DFT results

Q: What does r²SCAN on r²SCAN+rVV10 geometries give for an F atom (bonded to W; one of 6 alike) of intact adsorbed WF6 on a-Al₂O₃ (7.2 OH/nm²) (surface coverage 0.90 nm⁻²) (remark: one small patch, and a learned potential made the glass; the surface is metastable, as it has a lower form; a bond of the surface opens)?
A: The Bader charge of F (ground state) is -0.56 e and the range of the initial-state F 1s shifts over the like atoms (highest less lowest) is 0.35 eV.